Computed values

RbCoSe<sub>2</sub> [I-4m2] by r2SCAN meta-GGA -> density 4.972 g/cm³, mean distance to the nearest neighbour 2.572 Å, lattice constant a 3.987 Å, lattice constant c 12.70 Å, mean distance from the Co site to its 4 nearest neighbours 2.253 Å
MgYPdRh [F-43m] by OFR2 -> volume 17.8 Å³ per atom
YGaAl<sub>3</sub>N<sub>5</sub> [Imm2] by PET-OMat-S (machine-learned potential) -> lowest optical phonon at the zone centre (negative if imaginary) 97.77 cm⁻¹
Ti6O [P-31m], +1% biaxial strain in the (11-20) plane by SevenNet-l3i5 (machine-learned potential) -> energy relative to the unstrained cell 1.812 meV/atom, mean in-plane stress, positive in tension 1.868 GPa
InLa<sub>2</sub> [I4/mmm] by DFT (PBEsol) -> density of states within about 0.2 eV of the Fermi level 1.197 states/eV per atom, mean Fermi velocity 3.532 10⁵ m/s, Drude plasma energy (mean over directions) 4.212 eV, Drude plasma energy (in the basal plane) 4.520 eV, Drude plasma energy (along c) 3.517 eV, resistivity times mean free path, ρλ (mean over directions) 11.12 10⁻¹⁶ Ω m²
1T-hafnium diselenide by rVV10 -> lowest optical phonon at the zone centre (negative if imaginary) 86.29 cm⁻¹
Al<sub>2</sub>STe<sub>2</sub> [Imm2] by HSE06 hybrid DFT -> volume 29.7 Å³ per atom
Sc<sub>2</sub>Au<sub>4</sub>Cu<sub>2</sub>B [I4/mmm] by MS1 (remark: doubtful: it includes the strain energy of another functional's geometry) -> formation energy -0.34 eV per atom
Ba<sub>2</sub>ZrTiN<sub>4</sub> [I-4], constrained to the Ba<sub>2</sub>HfZrN<sub>4</sub> lattice by DFT (PBEsol) -> calculated band gap 2.02 eV
NaLaLiInCl<sub>6</sub> [R3] by r2SCAN meta-GGA -> formation energy -2.07 eV per atom
Ga<sub>4</sub>Al<sub>2</sub>AsSb<sub>5</sub> [P3m1] by vdW-DF-cx -> formation energy -0.15 eV per atom
In<sub>2</sub>NAs [Pmc2<sub>1</sub>], constrained to the In<sub>2</sub>NP lattice by DFT (PBEsol) -> calculated band gap 0.00 eV
LaInO [P4/nmm] by HSE06 hybrid DFT -> density of states within about 0.4 eV of the Fermi level 0.358 states/eV per atom
PbCrF<sub>6</sub> [R-3] by SevenNet-0 (machine-learned potential) (remark: doubtful: it relaxed to a cell whose proportions differ from the given one's by over 8%) -> shear modulus (Hill average) 11.37 GPa, Young's modulus (Hill average) 22.67 GPa, elastic constant C11 21.16 GPa, elastic constant C12 -8.77 GPa, elastic constant C13 6.68 GPa, elastic constant C33 27.97 GPa
Ti<sub>2</sub>Rh<sub>2</sub>AsP [P-4m2] by DFT (PBEsol) (remark: without LO-TO splitting) -> highest zone-center phonon 327 cm⁻¹
CaBiAsO<sub>6</sub> [P312] by MACE-MPA-0 (machine-learned potential) -> volume 13.6 Å³ per atom